At the r²SCAN+rVV10 level, In<sub>2</sub>FeS<sub>4</sub> (I-42m) shows a shortest Fe–S bond length of 2.32 Å and a shortest In–S bond length of 2.48 Å.

According to r2SCAN meta-GGA, Mg<sub>2</sub>YLa<sub>3</sub> (P2/m) has a shortest La–Mg bond length of 3.41 Å and a nearest-neighbour Y–Y distance of 3.62 Å.

According to r²SCAN+rVV10, CdAg<sub>2</sub>Na<sub>2</sub>Br<sub>6</sub> (C2/m) has a shortest Cd–Br bond length of 2.73 Å, a shortest Ag–Br bond length of 2.80 Å and a shortest Na–Br bond length of 2.90 Å.

According to r2SCAN meta-GGA, Ga<sub>2</sub>ZnPd<sub>2</sub>Y (P-3m1) has a shortest Pd–Ga bond length of 2.52 Å, a shortest Pd–Zn bond length of 2.67 Å and a shortest Y–Ga bond length of 3.03 Å.

At the r²SCAN+U level, Sr3CoRu2O9 (P-3m1) shows a shortest Ru–O bond length of 1.90 Å, a shortest Co–O bond length of 2.03 Å and a shortest Sr–O bond length of 2.76 Å.

At the r2SCAN meta-GGA level, Na<sub>2</sub>Al<sub>2</sub>Si<sub>3</sub>O<sub>10</sub>·3H<sub>2</sub>O (Cc) shows a shortest H–O bond length of 0.97 Å, a shortest Si–O bond length of 1.59 Å, a shortest Al–O bond length of 1.73 Å and a shortest Na–O bond length of 2.34 Å.

At the r²SCAN+rVV10 level, CuSrCsBr<sub>4</sub> (P2<sub>1</sub>/m) shows a shortest Cu–Br bond length of 2.40 Å, a shortest Sr–Br bond length of 3.01 Å and a shortest Cs–Br bond length of 3.45 Å.

At the r²SCAN+rVV10 level, RbK2BiCl6 (R3) shows a shortest Bi–Cl bond length of 2.70 Å, a shortest K–Cl bond length of 3.06 Å and a shortest Rb–Cl bond length of 3.16 Å.

At the r2SCAN meta-GGA level, AlScSi (Pnma) shows a shortest Al–Si bond length of 2.54 Å and a shortest Sc–Si bond length of 2.77 Å.

According to r2SCAN meta-GGA, Zn<sub>6</sub>CuMn (P4/mmm) has a shortest Cu–Zn bond length of 2.60 Å, a nearest-neighbour Zn–Zn distance of 2.60 Å and a shortest Mn–Zn bond length of 2.66 Å.

At the r2SCAN meta-GGA level, SnZrS<sub>2</sub> (R-3m) shows a shortest Zr–S bond length of 2.57 Å and a shortest Sn–S bond length of 2.84 Å.

According to r2SCAN meta-GGA, Al<sub>2</sub>InAg<sub>4</sub> (P3m1) has a shortest Ag–Al bond length of 2.73 Å, a nearest-neighbour Ag–Ag distance of 2.90 Å and a nearest-neighbour In–In distance of 3.00 Å.

According to r²SCAN+rVV10, TcNa<sub>3</sub>Cl<sub>8</sub> (C222) has a shortest Tc–Cl bond length of 2.35 Å and a shortest Na–Cl bond length of 2.65 Å.

At the r²SCAN+rVV10 level, C<sub>24</sub>H<sub>24</sub>B<sub>2</sub>O<sub>6</sub> (P-1) shows a shortest C–H bond length of 1.08 Å, a shortest C–O bond length of 1.35 Å, a nearest-neighbour C–C distance of 1.38 Å and a shortest B–O bond length of 1.39 Å.

According to r2SCAN meta-GGA, RuPuRbO<sub>6</sub> (Imma) has a shortest Ru–O bond length of 1.87 Å, a shortest Pu–O bond length of 2.03 Å and a shortest Rb–O bond length of 3.25 Å.

According to r²SCAN+rVV10, C<sub>8</sub>H<sub>10</sub>O<sub>8</sub>P<sub>2</sub>U (P2<sub>1</sub>/c) has a shortest H–O bond length of 0.99 Å, a shortest H–C bond length of 1.08 Å, a nearest-neighbour C–C distance of 1.39 Å, a shortest P–O bond length of 1.52 Å and a shortest U–O bond length of 1.80 Å.

According to r2SCAN meta-GGA, FeYb<sub>2</sub>S<sub>4</sub> (Fd-3m) has a shortest Fe–S bond length of 2.32 Å and a shortest Yb–S bond length of 2.73 Å.

At the r²SCAN+U+rVV10 level, GeVI<sub>4</sub> (C2/m) shows a shortest V–I bond length of 2.88 Å and a shortest Ge–I bond length of 2.98 Å.

According to r²SCAN+U, BaSm2CuO5 (Pnma) has a shortest Cu–O bond length of 1.99 Å, a shortest Sm–O bond length of 2.35 Å and a shortest Ba–O bond length of 2.59 Å.

At the r2SCAN meta-GGA level, AlGaNi<sub>2</sub>Mg<sub>4</sub> (P-6m2) shows a shortest Ni–Al bond length of 2.44 Å, a shortest Ni–Ga bond length of 2.44 Å and a shortest Mg–Ni bond length of 2.82 Å.

According to r2SCAN meta-GGA, KRh2O4 (Pm) has a shortest Rh–O bond length of 2.00 Å and a shortest K–O bond length of 2.69 Å.

At the r2SCAN meta-GGA level, MoRu3Si2 (P4/mmm) shows a shortest Ru–Si bond length of 2.46 Å and a shortest Mo–Ru bond length of 2.75 Å.

At the r2SCAN meta-GGA level, AcSr<sub>2</sub>SbO<sub>6</sub> (P2<sub>1</sub>/c) shows a shortest Sb–O bond length of 2.00 Å, a shortest Ac–O bond length of 2.43 Å and a shortest Sr–O bond length of 2.52 Å.

At the r²SCAN+rVV10 level, C<sub>11</sub>H<sub>12</sub>N<sub>4</sub>O (P-1) shows a shortest H–N bond length of 1.02 Å, a shortest C–H bond length of 1.08 Å, a shortest C–O bond length of 1.24 Å, a shortest C–N bond length of 1.33 Å and a nearest-neighbour N–N distance of 1.34 Å.